{"formula": "cubic EuZn3 (110) surface", "sg": "Fm-3m", "case": "4.7 Å slab", "xc": "DFT (PBEsol)", "magnetization M [μB/atom]": 1.84}
{"formula": "PdNi2", "sg": "P-3m1", "case": "(10-10) surface, 11.4 Å film", "xc": "revPBE", "magnetization M [μB/atom]": 0.59}
{"formula": "GeSiO4", "sg": "Cmmm", "case": "(100) surface, 12.3 Å film", "xc": "DFT (PBEsol)", "valence band maximum below the vacuum level [eV]": 8.05}
{"formula": "TiW", "sg": "Cmmm", "case": "(010) surface, 9.1 Å film", "xc": "DFT (PBEsol)", "remark": "doubtful: it includes the strain energy of another functional's geometry", "γ_surf [J/m²]": 2.83}
{"formula": "monoclinic AsLiSe2 (010) surface", "sg": "Cc", "case": "13.5 Å slab", "xc": "r2SCAN+D3(BJ)", "remark": "doubtful: it includes the strain energy of another functional's geometry", "γ_surf [J/m²]": 0.31}
{"formula": "wurtzite AlP", "xc": "HSE06@PBE", "calculated lowest direct band-gap energy E_dir [eV]": 3.155, "measured": "AlP (zincblende, F-43m): smallest direct gap 3.63 eV (at zone centre, extrapolated to 0 K)"}
{"formula": "cubic GeSi2SnTa12", "sg": "Fm-3", "xc": "r2SCAN meta-GGA", "average volume per atom [Å3/atom]": 17.3}
{"formula": "O2Zr", "case": "(001) slab, ≈8-Å-thick layer", "xc": "r2SCAN meta-GGA", "valence band maximum below the vacuum level [eV]": 5.38}
{"formula": "monoclinic Nb5S2SeTe", "sg": "Cm", "xc": "GFN1-xTB (tight binding)", "near-Fermi-level density of states (DOS, window half-width ≈ 0.4 eV) [states/eV per atom]": 1.528, "max. Γ phonon freq. (computed cell) [cm⁻¹]": 274.1}
{"formula": "In4AlAs5", "sg": "Cm", "case": "neutral As vacancy (site 3 of 5), 30-atom cell, from the pure elements", "xc": "PET-OMat-S (machine-learned potential)", "defect formation energy [eV]": 2.12}
{"formula": "tetragonal Ba2O6PbSn (100) surface", "sg": "I4/m", "case": "5.9 Å slab", "xc": "PBE0@PBE", "remark": "doubtful: differences from other cells or methods may come from unequal k-meshes, smearings or other settings", "calculated Eg [eV]": 3.24}
{"formula": "Ge2N2O", "sg": "Cmc21", "xc": "DFT-LDA", "calculated lowest direct band-gap energy E_dir [eV]": 2.899}